Calculated properties

AuPt3 (Pm-3m), fixed Ni3Au cell by MACE-MPA-0 (machine-learned potential) (remark: without LO-TO splitting) → maximum zone-center phonon frequency (no LO-TO splitting) 294 cm-1